Computed values

At the DFT (PBEsol) level, rutile TiO2 with 2 Y for Ti and 1 O vacancy in 8 formula units (lowest arrangement found, stress-free, space group Imm2, the ideal rutile cell's axes a ≤ b, single domain at 0 K and fixed strain) (remark: the same calculation in r2SCAN+rVV10 missed its lab check; undoped rutile TiO2 comes out much too soft) shows an isotropic average of the static dielectric tensor of 35.3, a static dielectric constant ε0 in the a direction of 30.3, a b-axis static k value of 30.3 and a static permittivity εc of 45.4.
According to optB88-vdW//rev-vdW-DF2, the dissociation of adsorbed AlI into adsorbed Al and I on Mo(110) (remark: the same calculation in rev-vdW-DF2 missed its lab check) has an activation energy from the adsorbed reactant of 0.00 eV and a transition-state energy referenced to the vapor-phase reactant of -3.07 eV.